Crystal & Space group & System & Method & Remark & Result \\
\hline
Y/Ta co-substituted Pca2₁ HfO$_2$ (Y on 6.25% of cation sites, Ta on 6.25% of cation sites) & - & zero stress, single Hf$_{28}$Y$_2$Ta$_2$O$_{64}$ SQS, single domain, axis 1 ∥ long axis, axis 3 ∥ P (fluorite reference) & r2SCAN+rVV10 & not checked against measurements & second-order elastic constant C11 397 GPa; second-order elastic constant C22 410 GPa; second-order elastic constant C33 396 GPa; second-order elastic constant C23 133 GPa; second-order elastic constant C13 117 GPa; second-order elastic constant C12 154 GPa \\
rutile TiO2 & - & (001) film strained 25% of the way to the lattice of MoO2, space group I212121, the ideal rutile cell's axes a ≤ b & GGA-PBEsol & not checked against measurements; its symmetry isn't settled & cell length a 4.656 Å; b lattice parameter 4.656 Å; c lattice parameter 2.919 Å; volume per formula unit 31.64 Å3 \\
β-N$_4$Si$_3$ & - & boron-hydrogen pair ($\mathrm{B_{Si}}$–$\mathrm{H_{i}}$), charge -1, spin 1/2, about C1 symmetry, nucleus: Si with 4 N at 1.73 to 1.76 Å, 2.63 Å from the atom with the most spin & HSE06 & this charge is never the stable one; the isotropic part lacks core polarization & isotropic HFCC of ²⁹Si -2.63 MHz; axial component b of the ²⁹Si hyperfine tensor (A∥ = a + 2b) -0.41 MHz \\
Si/Ta(110) penetration TS & - & 1.6 Si atoms/nm², between its most stable site on the surface and that 2.15 to 4.3 Å deep & rev-vdW-DF2 & the saddle leads to a state with a displaced host atom & ν$_⊥$(Si) (lower of two modes perpendicular to the path, fixed host) 402 cm^-1; vibrational wavenumber of Si in the frozen host (upper of two modes normal to the path) 534 cm^-1 \\
[VO$_2$(H$_2$PO$_4$)(H$_2$O)$_3$](aq) & - & octahedral, singlet, ligand bound by 1 phosphoryl O, protonated at phosphoryl O ×2; ligand, in any protonation state: phosphate & B3LYP-D4/C-PCM with 12 explicit outer waters & - & average V–O bond distance for coordinated phosphoryl groups 1.940 Å; average vanadium–oxo bond length 1.619 Å; average vanadium–water bond length 2.204 Å; number of H-bonds donated to outer-shell waters 6; number of H-bonds accepted by the solute from the outer waters 7 \\
BO_ads → B_ads + O_ads on NiSi$_2$(111), Si-terminated & - & - & rev-vdW-DF2 & this method missed its lab check & energy barrier for the surface reaction from the adsorbed initial state 2.23 eV \\
bare Ru(0001) & - & tricarbonyl(2,3-dimethylbutadiene)ruthenium adsorbed on a full inhibitor layer of pyridine (bound by pyridine → pyridine*; 2.5 per nm²), less one molecule per cell,, 1.57 nm² cell, gas at 10 Pa & transition-state theory on optB88-vdW//r2SCAN+rVV10 & not checked against measurements; with estimated vibrations & log10 of the equilibrium fractional coverage by the intact molecule at 250 °C, ignoring reactions 0.0 \\
gas-phase reaction Ge(OiPr)4 + HF → GeF(OiPr)3 + iPrOH & - & - & ωB97M(2)//PBE0-D3(BJ) & not checked against measurements & reaction enthalpy at 298 K -16.6 kJ/mol \\
amorphous InGaZnO$_4$ with 6.9×10¹⁴ OH/cm² & - & reaction O-Si(SiCl3)Cl2* + H2O → O-Si(SiCl3)Cl(OH)* + HCl (co-reactant's ligand exchange; following O-H* + Si2Cl6 → O-Si(SiCl3)Cl2* + HCl; the grafted Si is bonded to one O of the surface; SiCl3 = trichlorosilyl), in-plane supercell area 1.16 nm² & transition-state theory on rev-vdW-DF2//r2SCAN+rVV10 & r2SCAN+rVV10 missed its lab check on barriers; one patch of a glass that a learned potential made & decadic logarithm of the kinetic constant in 1/s for an intermediate crossing the barrier at 300 °C 5.7; decadic logarithm of the kinetic constant in 1/s for an intermediate crossing the barrier at 400 °C 6.8 \\
amorphous mixed oxide of indium, gallium and zinc in the atomic proportions 3:1:2 & - & Zn atom (bonded to 4 O; 3.00 Å from the defect) at an O vacancy holding one H (charge -1; as H on metal; the missing O was bonded to 2 In and 2 Zn; nearest metals In at 1.3 Å, In at 1.7 Å, In at 2.8 Å, Zn at 3.8 Å and Ga at 3.8 Å) & HSE06 on r2SCAN geometries & such values missed their lab check; a learned potential made the glass; metals trap two of the electrons, and in HSE06 such forms are almost never as stable as charge +1 & C_Q (e²qQ/h) of ⁶⁷Zn -10.7 MHz \\
P_Rh defect 5.2 Å below the Rh(110) surface & - & - & RPBE on rescaled rev-vdW-DF2 geometries & the same calculation in rev-vdW-DF2 missed its lab check on pure metals & substitution energy of P for Rh (P referenced to gas-phase PH$_3$ minus 3/2 H$_2$, Rh to solid Rh) -0.12 eV \\
4H-SiC & P63mc & O on C's site next to a vacancy of C, 4H polytype, charge +1, spin 1/2, on the hexagonal site of C and the quasi-cubic site of C, about Cs symmetry, nucleus: Si with 4 C at 1.88 to 1.90 Å, 3.06 Å from the atom with the most spin, mean of 2 alike & DD-PBE0 on HSE06 geometries & the isotropic part lacks core polarization & isotropic HFCC of ²⁹Si -20.4 MHz; axial component b of the ²⁹Si hyperfine tensor (A∥ = a + 2b) -2.43 MHz \\
Ge$_5$Ti$_6$ & Ibam, No. 72 & at the r2SCAN equilibrium geometry, lattice constants ordered c < a < b & PBEsol + Boltzmann transport with a constant relaxation time & the same calculation in r2SCAN missed its lab check on Hall coefficients for a constant mean free path; the mean Hall coefficient's sign depends on the scattering that is assumed; so anisotropic that a polycrystal's value can lie far from the mean & ordinary Hall effect (OHE) coefficient in a weak a-axis magnetic field at 295 K (negative for electrons) 7.97 ×10⁻¹⁰ m³/C; normal Hall coefficient at 295 K (low field along b, negative for n-type conduction) -0.707 ×10⁻¹⁰ m³/C; 295 K low-field ordinary Hall coefficient (B along c, electrons negative, holes positive) 0.294 ×10⁻¹⁰ m³/C; ordinary ⟨R$_H$⟩ (295 K, B → 0, orientation average) 2.52 ×10⁻¹⁰ m³/C \\
the aqueous equilibrium [SiO(OH)3]⁻ + C6H8O7 ⇌ [Si(C6H6O7)(OH)3]⁻ + H2O & - & ligand, in any protonation state: citrate & r2SCAN-D4/SMD//B3LYP-D4 with no outer waters & not checked against measurements, and ωB97M-V/SMD's mean absolute error on binding constants is 8.1 log units & decimal logarithm of the equilibrium constant K at 25 °C 10.9 \\
H transfer from adsorbed CpH to the Al/Sc-terminated Al$_3$Sc(111) surface to form adsorbed Cp & - & - & RPBE//rev-vdW-DF2 & not checked against measurements & energy change of the surface reaction, each species adsorbed on its own -0.85 eV \\
reaction Ta(CH3)3Cl2(g) + 2 SiH3N(CH3)2(g) → TaSi2(s) + 2 CH3NCH2(g) + 3/2 H2(g) + 3 CH4(g) + 2 HCl(g) & - & - & ωB97M(2) with measured sublimation enthalpies and rev-vdW-DF2's formation energy of the solid & the same calculation in ωB97M-V missed its lab check & reaction enthalpy at 298 K 0.26 eV \\
quartz (O$_2$Si) & P3$_2$21, No. 154 & phosphorus incorporated on the oxygen sublattice (PO), total magnetic moment 0 μB for q = +5 and 1 μB for q = +4 & r²SCAN & it has rearranged away from the named sites; an unsure charge correction; one vibration describes it poorly; such barriers missed their lab check, and real ones can be far lower & Marcus barrier height for electron trapping at the defect with charge +5 2.09 eV; classical barrier for hole capture at charge state +4 (configuration-coordinate diagram) 0.56 eV; ΔE$_b$ for h⁺ capture (Marcus), initial charge state +4 0.52 eV \\
the aqueous equilibrium [WO2F2(OH)2]²⁻ + HF ⇌ [WO2F3(OH)]²⁻ + H2O & - & - & r2SCAN-D4/SMD//B3LYP-D4 with 12 explicit outer waters & not checked against measurements, and ωB97M-V/SMD's mean absolute error on binding constants is 1.8 log units; a structure keeps a stray imaginary mode & decimal logarithm of the equilibrium constant K at 25 °C 1.8 \\
amorphous Ga-Zn mixed oxide with a molar Ga-to-Zn ratio of 5:1 & - & Ga atom (bonded to 4 O; 2.97 Å from the defect) at an O vacancy (charge +2; the missing O was bonded to 2 Ga and 1 Zn; nearest metals Ga at 2.0 Å, Zn at 2.4 Å, Ga at 2.9 Å, Ga at 3.0 Å and Ga at 3.1 Å) & LAK on r2SCAN geometries & such values missed their lab check; a learned potential made the glass; includes a lasting rearrangement of the glass & quadrupole interaction constant C_Q of the ⁷¹Ga nucleus -18.1 MHz \\
amorphous mixed oxide of indium, gallium and zinc in the atomic proportions 2:1:2 & - & Zn atom (bonded to 4 O; 3.90 Å from the defect) at an O vacancy holding one H (charge -1; as H on metal; the missing O was bonded to 2 In and 2 Zn; nearest metals In at 2.2 Å, In at 2.2 Å, Zn at 2.5 Å, Zn at 2.9 Å and Zn at 3.0 Å) & HSE06 on r2SCAN geometries & such values missed their lab check; a learned potential made the glass; it may ionize in a larger cell; metals trap two of the electrons, and in HSE06 such forms are almost never as stable as charge +1; includes a lasting rearrangement of the glass & C_Q (e²qQ/h) of ⁶⁷Zn 24.7 MHz \\
aqueous cleavage of the Si-O bond of SiH-O at a corner of the cage Si4O6, whose other corners bear H (a cluster model of hydrogen silsesquioxane) by water (helped by H3PO4) & - & microsolvated by 3 extra waters, 1 mol/L etchant, associative route & ωB97M-V/C-PCM//B3LYP-D4 & this method missed its lab check; a lower path may exist & effective activation Gibbs energy at 25 °C (maximum rise above the lowest preceding minimum, reactants included) 63.2 kJ/mol; common logarithm of the transition-state theory (TST) rate per bond per second in 1 molar etchant at 25 °C 1.7 \\
the gas-phase dissociation CF2Br2 → CFBr2 + F & - & - & PBE0-D3(BJ)//ωB97X-D3(BJ) & not checked against measurements & bond strength (BDE, 0 K) 4.69 eV \\
MgO & Fm-3m & N on O's site, charge +1, 2 unpaired electrons, no free-carrier scattering, 1e20 defects/cm³ & HSE06 (partly with r2SCAN force constants) + T-matrix and Boltzmann transport & the same calculation in r2SCAN missed its lab check on dopants that give free carriers; the defect's scattering is probably a little low; leaves out scattering by the defect's spin or reorientation & 200 K lattice thermal conductivity 59.9 W/m·K; 400 K lattice thermal conductivity 32.1 W/m·K; 600 K lattice thermal conductivity 21.3 W/m·K \\
Al$_2$MgO$_4$ spinel & - & nitrogen incorporated on the oxygen sublattice (NO) & r2SCAN with HSE06 band edges & this method missed its lab check on levels & ZPL of the conduction-band-to-defect transition (initial charge state 0) 4.29 eV; reorganization energy for electron capture by the q = 0 defect 1.32 eV; average phonon energy for electron capture in charge state 0 80 meV; S (Huang–Rhys, lower bound) for e⁻ capture at q = 0 16.6; classical barrier for nonradiative electron capture in the 0 charge state 1.67 eV; emission bandwidth at 300 K for electron capture by a center of charge 0 0.80 eV \\